Simulation summary

Formula, Symmetry, Method, Bulk modulus [GPa]
Cu2CsS2, "I4/mmm, tetragonal", r2SCAN meta-GGA, 43
Ta3Bi2RbCs2O12, "C2/m, monoclinic", r²SCAN+rVV10, 52